Simulation summary

Calculations on Bi₁₃Sb₂ (C2/m) with r2SCAN+rVV10 yield a volume of 34 Å³ per atom.
With r2SCAN, we obtain for TaNb5InSn (Pmm2) a volume of 19 Å³ per atom.
With r2SCAN+rVV10, we obtain for HfSeS₂ (P2₁/m) (temperature: 300) a lattice thermal conductivity along c at 300 K by the Boltzmann equation in r2SCAN of 1.57 W/(m K).
With Boltzmann equation in PET-MAD, on a structure that the potential relaxed and DFT didn't, we obtain for BeAlSbTe (R3m) (temperature: 300) a mean lattice thermal conductivity at 300 K by the Boltzmann equation in a learned potential of 31.27 W/(m K), a lattice thermal conductivity in its best direction at 300 K by the Boltzmann equation in a learned potential of 35.12 W/(m K), a lattice thermal conductivity in its worst direction at 300 K by the Boltzmann equation in a learned potential of 29.35 W/(m K), a ratio of the best direction's lattice thermal conductivity to the worst's at 300 K by the Boltzmann equation in a learned potential of 1.20, a mean lattice thermal conductivity with one isotope of each element at 300 K by the Boltzmann equation in a learned potential of 34.01 W/(m K) and a mean width of the phonons, as a share of their frequency, at 300 K by the Boltzmann equation in a learned potential of 0.59 %.
With the Boltzmann equation for a metal (on r2SCAN's electron-phonon coupling, with PBEsol's spin-orbit correction), we obtain for mitrofanovite Pt3Te4 (R-3m) (spin-orbit: if heavy) a phonon-limited resistivity at 300 K in r2SCAN, with any correction for spin-orbit coupling of 23.19 μΩ cm, a phonon-limited resistivity at 300 K along the best direction of 17.54 μΩ cm, a ratio of the highest to the lowest resistivity by direction of 3.71, a mean free path of electrons at 300 K in r2SCAN, with any correction for spin-orbit coupling of 10.2 nm, a Drude lifetime of the electrons at 300 K in r2SCAN, with any correction for spin-orbit coupling of 14.8 fs and a resistivity at 300 K of a square wire 8 nm wide in r2SCAN, with any correction for spin-orbit coupling of 35.5 μΩ cm.
With r2SCAN+U, we obtain for Cs₆Ni₅O₉(O₂) (P-1) a volume of 22 Å³ per atom.
Calculations on K2ZnSiS4 (C2/c) (temperature: 300) with Boltzmann equation in r2SCAN yield a mean lattice thermal conductivity in r2SCAN at 300 K of 0.75 W/(m K), a lattice thermal conductivity in its worst direction at 300 K by the Boltzmann equation in r2SCAN of 0.36 W/(m K), a ratio of the best direction's lattice thermal conductivity to the worst's at 300 K by the Boltzmann equation in r2SCAN of 3.77, a mean width of the phonons, as a share of their frequency, at 300 K by the Boltzmann equation in r2SCAN of 7.40 % and a share of the lattice thermal conductivity that is tunnelling between modes at 300 K by the Boltzmann equation in r2SCAN of 28.00 %.
Calculations on Cu₆HgTi₂Se₈ (P-4m2) with HSE06 yield a net magnetic moment of 0.0 μB per atom.